First-principles data

At the PBEsol level, tetragonal Mg2BeZn2Te5 in No. 119 (under uniaxial strain of -0.8% in the [110] direction) shows an energy relative to the unstrained cell of 0.241 meV/atom and a uniaxial stress, positive in tension of -0.275 GPa. According to HSE06, hexagonal ScV2 in No. 191 (+2% (0001) biaxial strain) (remark: doubtful) has an energy relative to the unstrained cell of 11.47 meV/atom. According to MACE-MPA-0 (machine-learned potential), Sc4PdNi3 in R-3m (-2% biaxial strain in the (0001) plane) has an energy relative to the unstrained cell of 6.651 meV/atom and a mean in-plane stress, positive in tension of -3.258 GPa. According to PBEsol, triclinic SrCaTi4O10 in No. 1 (-3% (100) biaxial strain) has an energy relative to the unstrained cell of 14.71 meV/atom and a mean in-plane stress, positive in tension of -6.096 GPa.